Simulation summary

1. PbPd6Sc (P4/mmm, No. 123): r2SCAN E_form -0.6 eV per atom
2. Er5(BO3)2F9 (C2/c): r2SCAN average partial charge on erbium by Bader partitioning 2.35 e, average partial charge on boron by Bader partitioning 2.42 e, average partial charge on oxygen by Bader partitioning -1.55 e, average partial charge on fluorine by Bader partitioning -0.81 e
3. K2SrCeTe4 (P2/m): r2SCAN+rVV10 cell volume per atom 38 Å^3/atom
4. Sr2CuMnO3S (P4/nmm): r2SCAN fraction of incident sunlight absorbed by an opaque specimen 83 %, T_vis of a 10 nm film 84 %, width of the photon-energy range with hyperbolic dispersion 0.00 eV, average interband ε₂ between 800 and 2500 nm 2.5
5. Fr2S2SnTe (C2/m, No. 12): r2SCAN+rVV10 tellurium 5p band centre (filled states only, valence band top at zero) -0.87 eV, electron occupation of the 3p subshell per sulfur atom 4.9, sulfur 3p band centre (filled states only, valence band top at zero) -1.90 eV
6. Ca4Pd (I41/amd, No. 141): r2SCAN first-neighbor distance r(Ca–Pd) 2.85 Å
7. C14H15NO2 (Aea2, No. 41): r2SCAN + spin-orbit coupling hole-band spin splitting 0.00 meV, CB spin splitting 0.00 meV
8. Na4RuN3 (Cc), 99Ru Mössbauer spectrum: r2SCAN δIS (Ru, rel. to Ru metal) 0.76 mm/s, Ru Mössbauer quadrupole coupling constant e²qQ -0.77 mm/s, Vzz at the Ru nucleus -10.0 ×10²¹ V/m², electric field gradient asymmetry η at the ruthenium nucleus 0.69
9. C8H12BrNO3 (P1, No. 1): r2SCAN+rVV10 single-crystal elastic constant C11 19.7 GPa, single-crystal elastic constant C12 9.0 GPa, single-crystal elastic constant C13 5.7 GPa, single-crystal elastic constant C22 20.4 GPa, single-crystal elastic constant C23 6.2 GPa, single-crystal elastic constant C33 25.8 GPa
10. calcium metatantalate (CaTa2O6) (C2/m, No. 12): r2SCAN Vzz at the Ca nucleus 3.06 ×10²¹ V/m², electric field gradient asymmetry η at the calcium nucleus 0.10, modulus of the calcium nuclear quadrupole coupling e²Qq/h 3.02 MHz, highest ν_NQR(Ca) 0.646 MHz, Vzz at the Ta nucleus -15.3 ×10²¹ V/m², electric field gradient asymmetry η at the tantalum nucleus 0.20
11. AuGe3Ir4La2 (P-4m2, No. 115), 193Ir Mössbauer effect: r2SCAN average isomer shift relative to Ir metal 0.07 mm/s
12. Y2IrGe2 (C2/m): r2SCAN DOS at the Fermi level 0.39 per eV per atom
13. Ca6LaTe8 (Fm-3m, No. 225): r2SCAN+rVV10 (remark: metallic, and in good metals electrons carry most of the heat) bulk modulus divided by modulus of rigidity 2.06, longitudinal wave velocity 3.57 km/s, transverse elastic wave velocity vt 1.94 km/s, average acoustic velocity 2.17 km/s, ΘD 199 K, minimum lattice contribution to the thermal conductivity 0.40 W/(m K)
14. Br8Cs5Rb3 (R-3m, No. 166): r2SCAN+rVV10 density-of-states mass of conduction electrons 0.38 m_e, effective conduction band density of states (300 K) 5.9e+18 cm^-3, energy separation to the next conduction band 0.55 eV, valence-band hole effective mass 2.7 m_e, hole density-of-states effective mass 11 m_e, effective density of states at the valence band edge at 300 K 9e+20 cm^-3
15. BaGa2Mg6 (P4/mmm, No. 123): r2SCAN electron occupation of the 5p subshell per barium atom 6.0, barium 5p band centre (filled states only, Fermi level at zero) -13.55 eV, electron occupation of the 4s subshell per gallium atom 1.5, gallium 4s band centre (filled states only, Fermi level at zero) -6.03 eV, electron occupation of the 4p subshell per gallium atom 3.3, gallium 4p band centre (filled states only, Fermi level at zero) -1.79 eV
16. SbSe3Y4 (I4/mmm, No. 139): r2SCAN+rVV10 single-crystal elastic constant C11 197 GPa, single-crystal elastic constant C12 20.6 GPa, single-crystal elastic constant C13 21.0 GPa, single-crystal elastic constant C33 200 GPa, single-crystal elastic constant C44 22.9 GPa, single-crystal elastic constant C66 22.8 GPa